Computed values

Q: What does DFT (PBEsol) give for chromium monoxide (P4₂/mmc) ((001)-plane biaxial strain: -2.4%, cell clamped out of plane) (remark: doubtful: the gap is so narrow that the bands may be inverted)?
A: The orientationally averaged effective hole mass (harmonic average) is 5.797 m0.

Task: estimate the PET-OMat-S (machine-learned potential) result for Rh₆ZrHf₃Y₂ (I4mm).
Answer: lowest zone-centre optic mode frequency (negative when imaginary) 51.83 1/cm

Task: estimate the DFT (r2SCAN) result for PdLa (Pnma).
Answer: electronic density of states near the Fermi level (within about 0.2 eV) 0.678 states/eV per atom

Task: estimate the PET-MAD-S 1.6 (machine-learned potential) result for Al₃AgIn₄ (P4/mmm).
Answer: lowest zone-centre optic mode frequency (negative when imaginary) 25.06 1/cm